Q: What does r2SCAN give for Ti3Mo5 [P4/mmm] (+2.4% biaxial strain in the (110) plane)?
A: The out-of-plane strain normal to (110) is -2.710 %.

Q: What does r2SCAN give for rutile-type TaO₂ (-1.2% equibiaxial strain in (110))?
A: The out-of-plane strain normal to (110) is 0.430 %.

Q: What does r2SCAN give for tetragonal ThCuPO [P4/nmm] (+2% equibiaxial strain in (110))?
A: The out-of-plane strain normal to (110) is -1.502 %.

Task: estimate the PBEsol result for tetragonal ordered Co₃Al₀.₅Ga₀.₅ [P4/mmm] (-0.75% equibiaxial strain in (110)).
Answer: out-of-plane strain normal to (110) 0.841 %

Q: What does PBEsol give for Sc4TiCd5 [P4/mmm] (-1% biaxial strain in the (110) plane)?
A: The out-of-plane strain normal to (110) is 0.602 %.

Task: estimate the r2SCAN result for permingeatite (Cu₃SbSe₄) (-1.5% equibiaxial strain in (110)).
Answer: out-of-plane strain normal to (110) 1.460 %

Task: estimate the r2SCAN result for tetragonal Tl₂CuCl₂Br₂ [I4/mmm] (+2% equibiaxial strain in (110)).
Answer: out-of-plane strain normal to (110) -0.899 %

Q: What does HSE06 give for zircon-type ZrSiO₄ (-1% equibiaxial strain in (110))?
A: The out-of-plane strain normal to (110) is 1.200 %.

Q: What does PBEsol give for tetragonal Os₄FeGa₅ [P4/mmm] (+1.6% equibiaxial strain in (110))?
A: The out-of-plane strain normal to (110) is -1.205 %.

Task: estimate the r2SCAN result for tetragonal Sc₂Hf₅ZrN₈ [I4/mmm] (-1% equibiaxial strain in (110)).
Answer: out-of-plane strain normal to (110) 0.419 %

Task: estimate the r2SCAN result for Rh8Ge [I4/mmm] (-1.5% biaxial strain in the (110) plane).
Answer: out-of-plane strain normal to (110) 2.051 %

Task: estimate the PBEsol result for tetragonal EuAg₂Si₂ [I4/mmm] (-1.6% equibiaxial strain in (110)).
Answer: out-of-plane strain normal to (110) 1.582 %

Task: estimate the r2SCAN result for Nb6MoPd [I4/mmm] (-1% biaxial strain in the (110) plane).
Answer: out-of-plane strain normal to (110) 1.113 %

Task: estimate the HSE06+D3 result for tetragonal C₂₄H₂₀Si [P4̄2₁c] (-0.5% equibiaxial strain in (110)).
Answer: out-of-plane strain normal to (110) -0.334 %

Q: What does r2SCAN give for tetragonal BaZnCd₆ [P4/mmm] (+2% equibiaxial strain in (110))?
A: The out-of-plane strain normal to (110) is -2.267 %.

Q: What does PBEsol give for tetragonal SmPt₂Zn₂ [P4/mmm] (+0.8% equibiaxial strain in (110))?
A: The out-of-plane strain normal to (110) is -1.039 %.

Task: estimate the r2SCAN result for tetragonal TaNbZn₄Tl₂ [P4/mmm] (+0.5% equibiaxial strain in (110)).
Answer: out-of-plane strain normal to (110) -0.342 %

Q: What does r2SCAN give for tetragonal HfMn₂As₂ [I4/mmm] (-1% equibiaxial strain in (110))?
A: The out-of-plane strain normal to (110) is 1.186 %.

Q: What does PBEsol give for MnCo5Ga2 [I4/mmm] (+2% biaxial strain in the (110) plane)?
A: The out-of-plane strain normal to (110) is -2.622 %.

Task: estimate the r2SCAN result for tetragonal Ca₂MgPt₄Ge₃ [P4̄m2] (-2% equibiaxial strain in (110)).
Answer: out-of-plane strain normal to (110) 4.226 %

Task: estimate the r2SCAN result for stannite Cu2ZnGeSe4 [I-42m] (+2.25% biaxial strain in the (110) plane).
Answer: out-of-plane strain normal to (110) -1.594 %

Q: What does PBEsol give for tetragonal Ta₂RhAuCo₂Cd₂ [P4̄m2] (+3% equibiaxial strain in (110))?
A: The out-of-plane strain normal to (110) is -2.400 %.

Task: estimate the r2SCAN result for tetragonal Sr₂Ca₂AsBiO [I4mm] (+3% equibiaxial strain in (110)).
Answer: out-of-plane strain normal to (110) -1.010 %

Q: What does PBEsol give for chalcopyrite CdSnAs₂ (+1.5% equibiaxial strain in (110))?
A: The out-of-plane strain normal to (110) is -1.135 %.